Simulation summary

At the DFT-r2SCAN level, a copper substitutional on nickel in orthorhombic Ga2NiBa (#63) (1 in 8) shows a unit-cell edge length a of 4.095 Å, a b-axis length of 12.11 Å, a c of 7.112 Å, a ⟨dNN⟩ (dopant site, 6-fold coordination) of 2.523 Å and a change in average atomic volume of 0.550 %.
At the WC level, the (0001) surface plane of rhombohedral W4Nb3 (#166) (12.9 Å film) (remark: doubtful: it includes the strain energy of another functional's geometry) shows a surface energy of 3.37 J m⁻².
At the HSEsol level, the (10-10) surface plane of hexagonal In5NiY3 (#189) (6.4 Å film) shows a calculated E_gap of 0.00 eV.
At the DFT-r2SCAN level, Ag2Cu4BiAsSe8 (Amm2) shows a mean atomic volume of 23.9 Å^3/atom.
According to DFT-HSE06, the (110) surface plane of tetragonal BiCa2As (#123) (12.5 Å film) (remark: doubtful: it includes the strain energy of another functional's geometry) has a surface energy of 0.46 J m⁻².
According to HISS, the (010) surface plane of monoclinic BaN3Cl (#11) (8.9 Å film) has an IP of 6.89 eV.
According to DFT-PBEsol, orthorhombic In3Cd3Pd2 (#38) (remark: doubtful: it relaxed to a cell whose proportions differ from the given one's by over 8%) has a mean atomic volume of 19.8 Å^3/atom.
According to DFT-HSE06, Ba4Pd4LiAg3Zn4 (R3m) has a calculated E_gap of 0.00 eV.
At the DFT-HSE06 level, monoclinic MnCr2TiO8 (#8) (remark: doubtful) shows an electron effective mass of 2.58 m0.
According to LDA+U, trigonal CrLiSe2 (#164) has a largest atomic spin magnetic moment of 3.287 μB.
According to DFT-HSE06, a neutral O vacancy in Rb7Au5O2 (Immm) (28-atom cell) (remark: doubtful: a label or description may not fit the structure that was computed) has a calculated largest Eg near the Fermi energy of 0.269 eV and a calculated energy of the lowest unoccupied state relative to the highest occupied state of 0.269 eV.
According to DFT-HSE06, a neutral missing aluminum atom (site 1 of 3) in tetragonal Al3Ni3PtCo (#99) (32-atom cell) has an electronic DOS in a window of about ±0.4 eV centered on the Fermi energy of 0.389 states/eV per atom.
At the DD-RSH-CAM level, tetragonal Cu2BaO2 (#141) shows a calculated largest Eg near the Fermi energy of 3.539 eV and a calculated energy of the lowest unoccupied state relative to the highest occupied state of 3.539 eV.
At the SevenNet-l3i5 (machine-learned potential) level, Zn6SnO8 (Fm-3m) shows a formation energy per atom of -1.33 eV atom⁻¹.
At the DFT-r2SCAN level, the (110) surface of Ti2WCu (P4/mmm) (6.7 Å film) shows an electronic DOS in a window of about ±0.2 eV centered on the Fermi energy of 0.996 states/eV per atom.
According to SevenNet-0 (machine-learned potential), monoclinic BiNbZr3 (#12) (remark: doubtful: it relaxed to a cell whose proportions differ from the given one's by over 8%) has a Voigt–Reuss–Hill shear modulus of 17.15 GPa, a VRH Young's modulus of 48.53 GPa, a ν_VRH of 0.415, an isotropic aggregate VP of 3.789 km s⁻¹, a transverse wave speed cT in a polycrystalline solid of 1.446 km s⁻¹ and an elastic Debye temperature θD of 171.0 K.
At the DFT-r2SCAN level, a (010) thin film of dicalcium manganate (about 14 Å thick (on the ordered crystal's own axes), with Pb for the outermost Ca) shows a largest atomic spin magnetic moment of 2.705 μB.
At the HSE12 level, the (11-20) surface plane of rhombohedral ordered MgSe0.5Te0.5 (#160) (10.9 Å film) shows a calculated E_gap of 3.39 eV.
At the r2SCAN+D3(BJ)-ATM+SOC level, orthorhombic Ag2AuPt (#25) (remark: doubtful: it includes the strain energy of another functional's geometry) shows a formation energy per atom of -0.02 eV atom⁻¹.
At the HISS level, the (10-11) surface plane of rhombohedral Mo4Ta3 (#166) (11.4 Å film) shows an electronic DOS in a window of about ±0.2 eV centered on the Fermi energy of 0.494 states/eV per atom.
According to DFT-PBEsol, a niobium substitutional on aluminum in NiAs-type aluminum arsenide (#194) (1 in 36) (remark: doubtful) has a substitution energy E_sub of 0.12 eV.
At the DFT-r2SCAN level, a neutral missing titanium atom (site 1 of 2) in tetragonal Pt12NbTi3 (#123) (32-atom cell) shows an electronic DOS in a window of about ±0.4 eV centered on the Fermi energy of 0.489 states/eV per atom.
At the DFT-PBEsol level, orthorhombic Co4Hf3Si4 (#71) shows a unit-cell edge length a of 3.726 Å, a b-axis length of 6.388 Å and a c of 12.48 Å.
According to HISS, neutral antisite tellurium on the vanadium sublattice in rhombohedral V2Te3 (#167) (30-atom cell) has a cell spin magnetic moment of 1.168 μB and a largest atomic spin magnetic moment of 2.487 μB.
According to HSE03, an isolated sheet of monoclinic MoZrSe4 (#8) (1 layer) has an IP of 6.17 eV.
At the DFT-HSE06 level, a zinc substitutional on gallium in tetragonal GaY2Si2 (#127) (1 in 6) shows an electronic DOS in a window of about ±0.4 eV centered on the Fermi energy of 0.280 states/eV per atom.
According to DFT-HSE06, the (11-20) surface plane of trigonal Ac2S2Te (#164) (9.7 Å film) has a conduction band minimum below the vacuum level of 2.13 eV.
At the PET-OMat-S (machine-learned potential) level, BaCuAg2In (I4mm) shows a formation energy per atom of -0.17 eV atom⁻¹.
At the DFT-PBEsol level, neutral xenon at an interstitial site in orthorhombic IrCaSr2 (#62) (32-atom cell, from the pure elements) shows an E_form of 3.16 eV.
At the DFT-HSE06 level, the (101) surface plane of tetragonal Ru3Ti2Sc (#123) (11.7 Å film) shows a calculated E_gap of 0.00 eV.
According to optB88-vdW, ZrNb5Au2 (P-4m2) has an electronic DOS in a window of about ±0.4 eV centered on the Fermi energy of 1.082 states/eV per atom.
According to MGGAC, an isolated sheet of trigonal Zr3S5Te (#157) (3 layers) has a calculated Eg (direct) of 1.644 eV.